Relaxed structures from a DFT study of an O vacancy near the interface of Al2O3 on In-terminated InP(001)

They can include metastable forms and reference structures, such as a clean host or a free molecule. Learned potentials proposed many of the starting structures, and made any amorphous part.

A periodic cell (Al58H2In56O97P48), relaxed in r2SCAN:
261
Lattice="11.8136 0 0 0 11.8136 0 0.3338 0.4991 31.6408" pbc="T T T"
In 0.51 0.131 0.066
In 8.984 3.049 0.139
O 7.896 10.844 0.099
In 2.757 3.311 0.218
In 11.498 6.295 0.159
In 6.068 0.034 0.419
In 8.928 9.229 0.909
In 2.939 9.081 0.997
P 4.516 4.758 1.542
P 7.41 1.777 1.696
P 10.283 4.646 1.69
P 1.542 1.717 1.817
P 1.352 7.406 1.839
P 7.311 7.488 1.76
P 10.647 10.782 1.858
P 4.55 10.64 2.034
In 5.893 3.279 3.14
In 8.965 0.31 3.203
In 11.82 3.2 3.185
In 3.061 6.072 3.219
In 8.844 6.094 3.25
In 0.047 9.111 3.315
In 2.973 0.334 3.385
In 5.976 8.992 3.368
P 4.537 1.785 4.744
P 1.541 4.623 4.69
P 7.377 4.645 4.739
P 10.357 7.584 4.714
P 7.501 10.575 4.685
P 10.366 1.78 4.751
P 4.419 7.587 4.783
P 1.55 10.565 4.795
In 5.998 0.231 6.175
In 11.841 0.257 6.201
In 3 3.19 6.225
In 8.879 3.21 6.233
In 0.07 6.128 6.17
In 5.942 6.131 6.236
In 8.924 9.091 6.207
In 3.003 9.104 6.277
P 1.522 1.71 7.697
P 7.433 1.704 7.704
P 4.465 4.662 7.71
P 10.39 4.682 7.681
P 1.509 7.607 7.698
P 7.427 7.632 7.687
P 4.51 10.594 7.693
P 10.385 10.575 7.685
In 3.008 0.236 9.176
In 8.916 0.23 9.176
In 5.951 3.188 9.175
In 11.852 3.193 9.17
In 2.992 6.139 9.174
In 8.921 6.163 9.162
In 5.959 9.104 9.183
In 11.849 9.096 9.168
P 1.498 4.692 10.65
P 7.439 4.683 10.633
P 4.486 7.597 10.646
P 1.505 10.576 10.643
P 4.475 1.723 10.656
P 10.389 1.707 10.657
P 10.393 7.62 10.665
P 7.44 10.572 10.659
In 5.99 0.273 12.127
In 2.976 3.209 12.101
In 8.915 3.213 12.111
In 5.977 6.143 12.149
In 2.957 9.048 12.081
In 8.909 9.089 12.134
In 11.856 0.232 12.162
In 11.857 6.151 12.176
P 4.458 10.542 13.47
P 1.492 1.783 13.598
P 7.453 1.774 13.613
P 10.39 4.645 13.639
P 4.469 4.654 13.592
P 7.489 7.586 13.643
P 10.348 10.565 13.633
P 1.515 7.635 13.668
In 3.011 12.037 14.908
In 5.979 9.168 14.961
In 8.945 0.319 15.11
In 5.897 3.175 15.109
In 2.991 6.084 15.093
In 11.82 3.192 15.19
In 8.938 6.071 15.17
In 11.775 9.066 15.151
P 4.598 7.592 16.443
P 1.379 10.805 16.421
P 4.566 1.476 16.478
P 7.273 10.77 16.456
P 1.558 4.647 16.643
P 7.413 4.574 16.642
P 10.451 1.644 16.723
P 10.476 7.456 16.729
In 2.952 9.149 17.411
In 8.809 9.128 17.536
In 2.851 2.732 17.804
In 6.309 6.438 17.957
In 8.832 2.987 18.164
In 0.567 0.684 18.319
O 1.481 7.963 18.334
In 6.018 0.341 18.429
In 0.441 6.186 18.424
O 7.288 8.11 18.601
O 7.745 1.395 19.133
O 4.369 3.267 19.143
H 9.548 4.067 19.314
O 2.663 10.147 19.302
O 8.607 10.247 19.35
O 3.313 5.959 19.646
O 4.257 0.664 19.748
Al 1.292 9.012 19.718
O 5.617 10.253 19.81
O 0.636 4.569 19.877
Al 7.123 9.298 19.916
Al 4.533 4.789 19.961
O 6.013 5.792 19.951
O 11.396 9.339 19.978
O 11.57 11.787 20.132
Al 1.048 2.922 20.26
Al 10.095 10.662 20.303
Al 3.956 10.823 20.322
O 11.668 6.924 20.589
Al 4.347 2.203 20.738
Al 7.918 1.396 20.939
O 11.349 2.452 20.993
O 6.203 2.161 21.113
Al 3.024 6.779 21.119
O 2.212 8.304 21.076
O 2.53 2.877 21.186
O 9.495 0.438 21.319
Al 0.373 5.481 21.368
O 7.109 8.216 21.372
Al 6.141 6.695 21.515
Al 10.922 8.328 21.474
O 4.67 3.985 21.563
O 9.529 9.542 21.59
O 8.477 3.039 21.695
Al 11.334 0.783 21.819
O 3.152 10.614 21.985
Al 10.196 3.241 22.136
Al 6.651 3.652 22.115
O 2.042 5.61 22.1
O 4.476 6.88 22.118
O 7.256 11.935 22.122
O 4.223 1.149 22.339
O 10.864 4.869 22.387
O 6.852 5.418 22.537
O 1.206 0.884 22.551
Al 3.013 4.05 22.569
O 9.819 7.372 22.611
Al 2.114 9.224 22.607
Al 8.426 8.554 22.662
O 0.294 9.034 22.665
Al 5.901 1.043 22.805
Al 8.903 11.497 22.995
Al 2.812 12.09 23.002
O 10.796 11.447 23.216
O 10.928 2.267 23.428
O 6.433 2.654 23.564
Al 10.181 6.009 23.638
O 1.565 3.694 23.744
O 2.833 8.074 23.772
O 8.493 9.965 23.846
O 4.094 4.717 23.858
Al 0.998 2.008 23.962
Al 3.771 6.536 23.963
O 7.567 7.686 24.007
Al 11.724 10.197 23.97
O 8.757 1.1 24.139
Al 7.147 6.004 24.237
O 1.744 10.313 24.221
O 8.863 5.171 24.426
O 2.74 1.195 24.546
O 6.086 0.409 24.574
O 11.662 6.334 24.581
Al 7.256 1.72 24.794
O 5.274 6.832 24.834
Al 1.125 5.076 24.854
Al 10.225 1.615 25.089
Al 2.356 8.95 25.239
Al 8.129 8.936 25.277
O 12.012 1.406 25.41
Al 4.979 4.501 25.371
O 6.715 4.738 25.405
O 2.56 5.929 25.37
O 10.948 9.541 25.403
O 6.319 9.548 25.568
O 9.4 7.567 25.743
Al 8.449 4.115 25.885
Al 11.318 7.741 25.864
O 10.149 3.302 25.962
Al 5.369 8.147 26.036
Al 6.038 11.22 26.047
Al 3.647 1.356 26.062
O 4.566 2.921 26.12
O 7.759 2.483 26.24
O 3.689 8.723 26.35
O 0.996 4.25 26.435
O 1.2 8.294 26.371
O 9.68 0.447 26.476
O 4.523 11.775 26.738
O 8.546 9.705 26.884
Al 10.224 10.501 26.876
Al 0.712 0.951 26.993
O 4.46 5.292 26.988
Al 2.579 5.059 27.13
Al 11.364 3.569 27.23
O 11.057 6.511 27.189
Al 9.291 6.626 27.23
O 6.526 7.434 27.228
O 12.026 11.149 27.228
O 2.352 1.411 27.307
O 8.605 5.031 27.427
O 6.896 12.066 27.395
Al 8.381 1.272 27.584
Al 2.561 8.06 27.738
Al 4.78 3.614 27.884
O 11.5 1.974 28.036
O 1.891 6.398 28.096
Al 5.521 6.303 28.248
Al 7.623 8.845 28.243
O 3.039 3.767 28.359
O 10.776 9.41 28.411
O 4.121 7.516 28.529
Al 5.354 12.128 28.527
O 4.857 2.041 28.612
O 6.125 4.604 28.631
Al 12.051 6.114 28.552
O 8.81 7.46 28.65
O 6.047 9.67 28.602
O 8.533 2.662 28.752
O 11.642 4.409 28.81
O 1.971 9.499 28.846
Al 0.379 10.344 28.765
Al 3.039 1.895 28.936
Al 7.855 4.241 28.9
O 9.193 12.109 29.024
O 3.658 11.92 29.334
Al 10.64 1.206 29.416
Al 5.141 8.534 29.555
Al 9.98 8.387 29.67
O 11.442 7.095 29.799
O 8.44 9.529 29.753
O 6.099 7.077 29.91
O 11.777 11.694 29.89
Al 2.993 10.478 29.966
Al 8.028 11.198 29.989
O 6.425 12.005 30.009
O 1.718 2.138 30.141
Al 0.551 3.482 30.168
O 8.108 4.829 30.602
O 10.895 2.471 30.72
O 4.146 9.349 30.706
H 4.273 3.001 30.856
O 1.268 4.735 31.181
O 10.361 8.444 31.42
O 2.094 10.819 31.429
In 6.786 6.213 31.635

A periodic cell (Al58H2In56O97P48, charge +1, net moment 1 μB), relaxed in r2SCAN:
261
Lattice="11.8136 0 0 0 11.8136 0 0.3338 0.4991 31.6408" pbc="T T T"
In 0.511 0.132 0.054
In 8.982 3.037 0.124
In 11.501 6.282 0.15
O 7.891 10.846 0.097
In 2.751 3.3 0.199
In 6.06 0.032 0.411
In 8.921 9.223 0.887
In 2.936 9.075 0.99
P 4.514 4.75 1.536
P 7.408 1.771 1.692
P 10.28 4.636 1.684
P 1.543 1.712 1.814
P 1.352 7.399 1.837
P 7.311 7.483 1.756
P 10.643 10.774 1.847
P 4.549 10.633 2.033
In 5.893 3.275 3.13
In 8.964 0.303 3.19
In 11.818 3.195 3.175
In 3.062 6.066 3.21
In 8.846 6.089 3.239
In 0.045 9.105 3.302
In 2.972 0.328 3.378
In 5.978 8.986 3.359
P 4.536 1.782 4.739
P 10.365 1.774 4.744
P 1.54 4.619 4.684
P 7.377 4.642 4.733
P 10.357 7.581 4.708
P 7.5 10.571 4.68
P 4.419 7.582 4.778
P 1.548 10.558 4.788
In 5.998 0.229 6.17
In 11.842 0.254 6.194
In 3.001 3.188 6.22
In 8.88 3.207 6.226
In 0.07 6.125 6.165
In 5.943 6.129 6.231
In 8.925 9.089 6.202
In 3.003 9.099 6.272
P 1.523 1.708 7.691
P 7.433 1.703 7.699
P 4.465 4.661 7.705
P 10.39 4.68 7.676
P 1.509 7.604 7.694
P 7.428 7.63 7.683
P 4.51 10.591 7.688
P 10.386 10.573 7.68
In 3.009 0.235 9.176
In 8.918 0.23 9.176
In 5.954 3.188 9.176
In 11.855 3.193 9.169
In 2.994 6.139 9.177
In 8.922 6.161 9.164
In 5.961 9.102 9.184
In 11.85 9.095 9.169
P 1.498 4.692 10.648
P 7.439 4.684 10.632
P 4.488 7.598 10.644
P 1.506 10.576 10.641
P 4.476 1.724 10.652
P 10.39 1.709 10.652
P 10.394 7.619 10.662
P 7.443 10.573 10.656
In 5.994 0.276 12.133
In 2.979 3.21 12.109
In 8.92 3.215 12.118
In 2.959 9.05 12.089
In 8.913 9.091 12.142
In 11.857 0.234 12.167
In 5.98 6.145 12.158
In 11.859 6.152 12.184
P 4.461 10.546 13.468
P 1.49 1.787 13.596
P 7.455 1.778 13.611
P 10.392 4.648 13.64
P 4.471 4.657 13.593
P 7.493 7.589 13.643
P 10.352 10.57 13.634
P 1.517 7.636 13.668
In 3.015 12.043 14.918
In 5.983 9.175 14.97
In 8.948 0.325 15.123
In 5.904 3.182 15.121
In 2.992 6.085 15.106
In 11.823 3.195 15.204
In 8.943 6.077 15.184
In 11.78 9.07 15.164
P 4.599 7.598 16.442
P 1.38 10.812 16.421
P 4.574 1.479 16.476
P 7.273 10.778 16.457
P 1.564 4.644 16.65
P 7.418 4.582 16.647
P 10.453 1.649 16.728
P 10.482 7.462 16.731
In 2.957 9.155 17.421
In 8.815 9.133 17.55
In 2.852 2.717 17.822
In 6.308 6.445 17.967
In 8.835 2.991 18.18
In 0.572 0.68 18.337
O 1.476 7.974 18.329
In 0.464 6.185 18.448
In 6.02 0.343 18.451
O 7.284 8.122 18.6
O 7.749 1.399 19.136
O 4.369 3.272 19.142
H 9.557 4.083 19.312
O 2.657 10.158 19.3
O 8.602 10.258 19.351
O 3.302 5.962 19.645
O 4.248 0.673 19.742
Al 1.286 9.019 19.72
O 5.615 10.266 19.807
O 0.636 4.569 19.886
Al 7.121 9.306 19.923
Al 4.525 4.794 19.964
O 6.005 5.799 19.95
O 11.387 9.342 19.972
O 11.57 11.79 20.139
Al 1.044 2.925 20.278
Al 10.091 10.669 20.31
Al 3.949 10.831 20.326
O 11.673 6.927 20.587
Al 4.347 2.206 20.744
Al 7.917 1.398 20.947
O 11.341 2.454 20.991
O 6.201 2.161 21.11
Al 3.021 6.783 21.122
O 2.211 8.309 21.071
O 2.532 2.879 21.189
O 9.492 0.439 21.322
Al 0.37 5.485 21.378
O 7.104 8.22 21.372
Al 6.138 6.698 21.52
Al 10.918 8.33 21.472
O 4.669 3.987 21.563
O 9.523 9.543 21.587
O 8.473 3.041 21.695
Al 11.328 0.791 21.833
O 3.149 10.615 21.982
Al 10.19 3.246 22.14
Al 6.646 3.653 22.117
O 2.04 5.613 22.102
O 4.473 6.88 22.117
O 7.253 11.934 22.122
O 4.222 1.143 22.336
O 10.86 4.872 22.39
O 6.849 5.418 22.536
O 1.205 0.888 22.551
Al 3.011 4.053 22.574
O 9.818 7.373 22.607
Al 2.112 9.226 22.606
Al 8.424 8.555 22.663
O 0.292 9.039 22.659
Al 5.898 1.038 22.811
Al 8.899 11.498 23
Al 2.808 12.088 23.006
O 10.792 11.447 23.22
O 10.926 2.261 23.422
O 6.428 2.652 23.564
Al 10.177 6.014 23.642
O 1.561 3.697 23.743
O 2.83 8.074 23.771
O 8.492 9.964 23.848
O 4.094 4.717 23.859
Al 1.001 2.01 23.965
Al 3.768 6.537 23.968
O 7.566 7.685 24.005
Al 11.723 10.197 23.97
O 8.752 1.103 24.14
Al 7.145 6.004 24.237
O 1.744 10.316 24.217
O 8.86 5.171 24.424
O 2.74 1.198 24.545
O 6.083 0.408 24.576
O 11.662 6.337 24.579
Al 7.251 1.722 24.799
O 5.274 6.831 24.834
Al 1.124 5.079 24.855
Al 10.224 1.613 25.088
Al 2.357 8.953 25.238
Al 8.129 8.935 25.278
O 12.011 1.409 25.409
Al 4.979 4.498 25.372
O 6.714 4.736 25.404
O 2.56 5.931 25.37
O 10.948 9.541 25.402
O 6.321 9.547 25.57
O 9.4 7.565 25.739
Al 8.448 4.114 25.883
Al 11.32 7.743 25.863
O 10.148 3.3 25.958
Al 5.37 8.146 26.037
Al 6.038 11.218 26.049
Al 3.647 1.356 26.062
O 4.568 2.919 26.122
O 7.757 2.484 26.245
O 3.691 8.724 26.348
O 0.995 4.251 26.436
O 1.201 8.296 26.37
O 9.68 0.447 26.476
O 4.522 11.774 26.741
O 8.548 9.702 26.887
Al 10.224 10.5 26.875
Al 0.711 0.951 26.992
O 4.46 5.289 26.988
Al 2.58 5.058 27.13
Al 11.362 3.569 27.226
O 11.057 6.512 27.185
Al 9.291 6.625 27.226
O 6.529 7.433 27.229
O 12.025 11.149 27.226
O 2.351 1.411 27.306
O 8.608 5.028 27.425
O 6.895 12.066 27.396
Al 8.381 1.27 27.583
Al 2.563 8.06 27.735
Al 4.781 3.613 27.884
O 11.502 1.975 28.038
O 1.894 6.398 28.095
Al 5.522 6.3 28.245
Al 7.628 8.84 28.245
O 3.039 3.766 28.362
O 10.778 9.408 28.411
Al 12.054 6.113 28.545
O 4.124 7.516 28.526
Al 5.352 12.131 28.524
O 4.857 2.043 28.616
O 6.127 4.602 28.63
O 6.057 9.668 28.611
O 8.814 7.455 28.65
O 8.544 2.659 28.758
O 11.638 4.41 28.808
O 1.972 9.498 28.844
Al 0.381 10.343 28.76
Al 3.039 1.894 28.933
Al 7.857 4.238 28.895
O 9.19 12.102 29.022
O 3.656 11.922 29.335
Al 10.634 1.203 29.409
Al 5.143 8.532 29.554
Al 9.986 8.38 29.668
O 11.451 7.096 29.795
O 8.446 9.522 29.763
O 6.098 7.073 29.911
O 11.777 11.694 29.887
Al 2.993 10.477 29.963
Al 8.023 11.193 29.983
O 6.422 12.005 30.007
O 1.726 2.143 30.148
Al 0.547 3.48 30.16
O 8.108 4.824 30.6
O 10.897 2.465 30.72
O 4.147 9.348 30.705
H 4.291 2.995 30.865
O 1.261 4.73 31.184
O 10.359 8.425 31.424
O 2.094 10.817 31.429
In 6.788 6.206 31.626

A periodic cell (Al58H2In56O97P48, charge +2), relaxed in r2SCAN:
261
Lattice="11.8136 0 0 0 11.8136 0 0.3338 0.4991 31.6408" pbc="T T T"
In 6.484 5.73 0.006
In 0.532 0.125 0.09
O 7.91 10.824 0.124
In 9.001 3.055 0.162
In 2.784 3.314 0.22
In 11.507 6.306 0.187
In 6.083 0.025 0.429
In 2.959 9.074 1.012
In 8.948 9.223 0.957
P 4.54 4.759 1.528
P 7.424 1.771 1.691
P 10.303 4.644 1.7
P 1.569 1.72 1.817
P 1.371 7.402 1.844
P 7.325 7.484 1.779
P 10.671 10.783 1.871
P 4.566 10.636 2.039
In 5.909 3.273 3.124
In 8.977 0.31 3.195
In 11.841 3.196 3.179
In 3.08 6.061 3.207
In 8.861 6.086 3.253
In 0.07 9.103 3.314
In 2.992 0.332 3.378
In 5.986 8.989 3.37
P 4.56 1.78 4.731
P 10.382 1.777 4.737
P 1.561 4.617 4.68
P 7.392 4.631 4.726
P 10.378 7.576 4.705
P 7.518 10.571 4.674
P 4.429 7.577 4.773
P 1.574 10.557 4.78
In 0.089 6.12 6.149
In 6.015 0.225 6.152
In 11.855 0.243 6.161
In 3.022 3.183 6.198
In 8.896 3.203 6.21
In 5.958 6.12 6.204
In 8.943 9.085 6.179
In 3.019 9.096 6.257
P 1.542 1.69 7.652
P 7.453 1.695 7.684
P 4.487 4.653 7.684
P 10.407 4.672 7.661
P 1.523 7.603 7.68
P 7.445 7.62 7.652
P 4.528 10.585 7.674
P 10.405 10.567 7.655
In 3.014 0.227 9.129
In 8.937 0.216 9.13
In 5.974 3.181 9.132
In 11.876 3.164 9.106
In 3.017 6.135 9.125
In 8.933 6.159 9.117
In 5.979 9.085 9.133
In 11.86 9.091 9.128
P 4.486 1.716 10.609
P 10.421 1.684 10.617
P 1.524 4.661 10.581
P 7.454 4.682 10.602
P 4.512 7.584 10.613
P 10.395 7.622 10.632
P 7.468 10.548 10.612
P 1.518 10.566 10.616
In 5.989 0.234 12.026
In 3.016 3.225 12.037
In 8.959 3.211 12.024
In 2.984 9.043 12.018
In 11.862 0.203 12.122
In 5.998 6.139 12.11
In 11.867 6.111 12.055
In 8.907 9.073 12.105
P 4.485 10.526 13.426
P 1.528 1.784 13.531
P 7.454 1.767 13.483
P 4.494 4.649 13.585
P 10.4 4.663 13.574
P 1.557 7.543 13.555
P 7.481 7.583 13.641
P 10.361 10.536 13.625
In 3.106 0.301 14.815
In 8.858 0.308 14.983
In 5.965 3.139 15.019
In 11.907 3.247 15.046
In 11.791 8.895 14.997
In 5.938 9.134 14.954
In 8.93 6.043 15.122
In 3.044 6.122 15.063
P 1.561 10.569 16.145
P 7.264 10.745 16.417
P 4.746 1.365 16.451
P 10.351 1.824 16.503
P 4.597 7.594 16.527
P 7.405 4.582 16.625
P 1.539 4.698 16.666
P 10.452 7.427 16.68
In 3.324 3.102 17.366
In 11.554 11.662 17.405
In 8.843 9.19 17.538
In 3.004 9.131 17.631
In 6.394 6.473 17.986
In 8.857 3.109 18.167
In 0.366 6.318 18.42
O 10.087 10.691 18.434
O 1.344 8.127 18.454
In 6.375 11.939 18.606
O 7.429 8.104 18.693
O 4.378 3.28 19.132
O 7.907 1.522 19.17
H 9.712 4.153 19.25
O 2.485 10.346 19.315
O 3.247 5.961 19.665
O 7.799 10.614 19.699
O 4.548 0.54 19.799
O 5.174 9.716 19.811
Al 1.214 9.181 19.861
O 0.478 4.739 19.967
Al 4.49 4.806 19.974
O 5.966 5.801 19.957
Al 6.823 9.171 19.998
Al 9.66 10.68 20.178
Al 3.876 10.771 20.333
O 11.562 9.927 20.446
Al 0.941 3.199 20.557
O 11.624 7.209 20.602
Al 4.441 2.165 20.695
Al 8 1.457 20.961
O 11.325 2.401 21.043
O 6.257 2.189 21.119
O 2.504 2.895 21.148
Al 2.977 6.824 21.128
O 2.217 8.381 21.122
O 9.68 0.382 21.257
O 9.329 9.382 21.334
Al 0.263 5.753 21.43
O 6.976 8.136 21.453
O 4.644 3.964 21.552
Al 6.057 6.631 21.561
Al 10.912 8.552 21.597
O 8.51 3.072 21.723
O 3.106 10.657 22.019
O 1.966 5.66 22.101
Al 11.234 0.919 22.222
Al 10.18 3.363 22.205
Al 6.662 3.651 22.152
O 4.405 6.823 22.153
O 7.367 12.038 22.17
O 4.237 1.177 22.329
O 10.834 4.983 22.433
Al 3.024 4.088 22.569
O 6.824 5.392 22.567
Al 8.356 8.495 22.622
O 1.18 0.905 22.659
O 9.863 7.481 22.711
Al 2.111 9.259 22.685
Al 5.925 1.059 22.825
O 0.302 9.037 22.861
Al 2.833 12.113 23.031
Al 8.862 11.505 23.126
O 10.853 2.275 23.445
O 10.738 11.437 23.389
O 6.438 2.654 23.59
O 1.568 3.708 23.737
Al 10.14 6.14 23.795
O 2.87 8.121 23.824
O 8.499 9.911 23.788
O 4.091 4.716 23.867
Al 3.761 6.548 24.001
O 7.58 7.645 24.027
Al 1.162 2.022 24.111
Al 11.765 10.23 24.127
O 8.741 1.109 24.224
Al 7.125 5.981 24.269
O 1.789 10.377 24.312
O 8.852 5.137 24.429
O 6.087 0.392 24.572
O 2.798 1.239 24.573
O 11.702 6.353 24.624
O 5.288 6.811 24.844
Al 7.22 1.73 24.862
Al 1.14 5.09 24.883
Al 10.214 1.622 25.181
Al 8.169 8.897 25.266
Al 2.415 8.992 25.302
O 12.023 1.417 25.441
Al 4.973 4.514 25.395
O 6.713 4.718 25.434
O 2.579 5.934 25.386
O 6.354 9.529 25.544
O 10.952 9.534 25.5
O 9.462 7.49 25.685
Al 8.452 4.112 25.917
Al 11.387 7.75 25.915
O 10.165 3.309 25.989
Al 5.405 8.136 26.049
Al 3.693 1.358 26.123
O 4.597 2.92 26.129
Al 6.052 11.187 26.057
O 7.77 2.488 26.289
O 1.022 4.229 26.442
O 1.251 8.312 26.406
O 3.742 8.719 26.396
O 9.695 0.439 26.525
O 4.535 11.742 26.738
O 8.572 9.653 26.874
Al 0.724 0.954 27.046
O 4.473 5.29 27.009
Al 10.229 10.493 26.952
Al 2.601 5.049 27.171
O 11.098 6.525 27.224
Al 9.332 6.617 27.236
O 6.556 7.416 27.229
O 2.369 1.413 27.325
Al 11.381 3.578 27.264
O 12.052 11.148 27.26
O 8.634 5.03 27.445
O 6.914 12.054 27.382
Al 8.386 1.265 27.633
Al 2.597 8.054 27.784
Al 4.813 3.608 27.905
O 11.5 1.978 28.058
O 1.913 6.393 28.115
Al 7.631 8.823 28.249
Al 5.551 6.3 28.275
O 3.072 3.756 28.379
O 10.788 9.425 28.453
Al 5.377 12.095 28.543
O 4.883 2.015 28.588
O 6.151 4.6 28.646
Al 12.08 6.118 28.601
O 4.147 7.496 28.569
O 8.843 7.459 28.641
O 6.046 9.666 28.567
O 8.557 2.659 28.785
O 11.668 4.414 28.831
Al 0.405 10.346 28.804
Al 7.883 4.243 28.929
O 1.996 9.493 28.871
Al 3.067 1.891 28.969
O 9.207 12.096 29.048
O 3.679 11.915 29.345
Al 10.647 1.211 29.451
Al 5.17 8.54 29.569
Al 9.986 8.384 29.696
O 11.466 7.115 29.826
O 8.434 9.513 29.751
O 6.161 7.099 29.906
O 11.791 11.701 29.912
Al 3.02 10.475 29.989
Al 8.05 11.18 30.021
O 6.45 11.987 30.014
O 1.727 2.13 30.145
Al 0.568 3.479 30.198
O 8.137 4.842 30.617
O 10.908 2.478 30.741
O 4.184 9.357 30.721
H 4.271 2.972 30.841
O 1.295 4.739 31.187
O 10.35 8.434 31.444
O 2.111 10.811 31.442
